{"compound": "SnGe", "space_group": "F-43m", "method": "PET-OMAD-S (machine-learned potential)", "relative total energy (I-4m2 phase taken as zero) [meV per atom]": -73.82}
{"compound": "hexagonal Pb1 Si1", "space_group": "P63mc, No. 186", "method": "PBEsol", "remark": "doubtful: it includes the strain energy of another functional's geometry", "relative total energy (I-4m2 phase taken as zero) [meV per atom]": -30.38}
{"compound": "2H-SiGe", "method": "PBE", "relative total energy (I-4m2 phase taken as zero) [meV per atom]": -283.0}
{"compound": "rutile-type SiO2", "method": "PBE+D3(BJ)", "remark": "doubtful: it includes the strain energy of another functional's geometry", "relative total energy (I-4m2 phase taken as zero) [meV per atom]": -128.6}
{"compound": "hexagonal Ga1 Si1", "space_group": "P63/mmc, No. 194", "method": "PBE", "remark": "doubtful: it includes the strain energy of another functional's geometry", "relative total energy (I-4m2 phase taken as zero) [meV per atom]": 73.14}